Simulation summary

Task: estimate the r²SCAN+rVV10//rev-vdW-DF2 result for an adlayer of NiCp on Si-terminated NiSi2(111) (A = 1.15 nm²) (remark: not checked against measurements; lies above a mixture of thinner and denser layers in rev-vdW-DF2).
Answer: mean formation energy per adsorbate at 4.3 per nm², against Ni(s), CH$_4$(g) and H$_2$(g) 6.30 eV

Task: estimate the rev-vdW-DF2 result for NH(ads) on Rh(111) (A = 1.01 nm²).
Answer: adlayer formation energy per adsorbate at 15.9/nm², with gaseous NH$_3$ and H$_2$ as reference states 0.90 eV

Q: What does RPBE//rev-vdW-DF2 give for adsorbed SiF on the Si-terminated (112) surface of tetragonal WSi$_2$ (A = 1.24 nm²) (remark: not checked against measurements; the surface itself rearranges)?
A: The average formation energy per adsorbate at a coverage of 4.8 nm⁻², relative to gas-phase HF, SiH$_4$ and H$_2$ is -0.98 eV, the average formation energy per adsorbate at a coverage of 8.0 nm⁻², relative to gas-phase HF, SiH$_4$ and H$_2$ is -0.90 eV and the average formation energy per adsorbate at a coverage of 11.3 nm⁻², relative to gas-phase HF, SiH$_4$ and H$_2$ is -0.70 eV.

Task: estimate the r²SCAN+rVV10//rev-vdW-DF2 result for an atomic P adlayer on Si-terminated hexagonal MoSi$_2$(10$\bar{1}$1) (A = 1.07 nm²) (remark: not checked against measurements; at best metastable in rev-vdW-DF2).
Answer: adlayer formation energy per adsorbate at 16.9/nm², with gaseous PH$_3$ and H$_2$ as reference states -0.26 eV

Q: What does rev-vdW-DF2 give for N(CH$_3$)$_2$ adlayer/ε-TaN(10$\bar{1}$1) (N-terminated) (A = 1.12 nm²) (remark: not checked against measurements; a forced packing, past saturation)?
A: The average formation energy per adsorbate at a coverage of 6.3 nm⁻², relative to gas-phase CH$_4$, NH$_3$ and H$_2$ is 1.08 eV and the average formation energy per adsorbate at a coverage of 7.1 nm⁻², relative to gas-phase CH$_4$, NH$_3$ and H$_2$ is 1.56 eV.

Task: estimate the rev-vdW-DF2 result for Cp/Ru(0001) (A = 1.02 nm²) (remark: not checked against measurements).
Answer: adlayer formation energy per adsorbate at 1.0/nm², with gaseous CH$_4$ and H$_2$ as reference states 3.56 eV, adlayer formation energy per adsorbate at 2.0/nm², with gaseous CH$_4$ and H$_2$ as reference states 3.64 eV, adlayer formation energy per adsorbate at 2.9/nm², with gaseous CH$_4$ and H$_2$ as reference states 3.83 eV and adlayer formation energy per adsorbate at 3.9/nm², with gaseous CH$_4$ and H$_2$ as reference states 4.08 eV

Q: What does RPBE//rev-vdW-DF2 give for HCOO(ads) on Mo(321) (A = 1.11 nm²)?
A: The average formation energy per adsorbate at a coverage of 10.8 nm⁻², relative to gas-phase H$_2$O, CH$_4$ and H$_2$ is 1.86 eV and the average formation energy per adsorbate at a coverage of 11.7 nm⁻², relative to gas-phase H$_2$O, CH$_4$ and H$_2$ is 2.03 eV.

Task: estimate the r²SCAN+rVV10//rev-vdW-DF2 result for the CH$_3$O overlayer on ZrSi$_2$(021) (Si termination, c < a < b) (A = 0.92 nm²) (remark: not checked against measurements; the surface itself rearranges).
Answer: average formation energy per adsorbate at a coverage of 6.6 nm⁻², relative to gas-phase CH$_4$, H$_2$O and H$_2$ -0.12 eV, average formation energy per adsorbate at a coverage of 7.6 nm⁻², relative to gas-phase CH$_4$, H$_2$O and H$_2$ -0.05 eV, average formation energy per adsorbate at a coverage of 8.7 nm⁻², relative to gas-phase CH$_4$, H$_2$O and H$_2$ 0.01 eV, average formation energy per adsorbate at a coverage of 9.8 nm⁻², relative to gas-phase CH$_4$, H$_2$O and H$_2$ 0.10 eV and average formation energy per adsorbate at a coverage of 10.9 nm⁻², relative to gas-phase CH$_4$, H$_2$O and H$_2$ 0.25 eV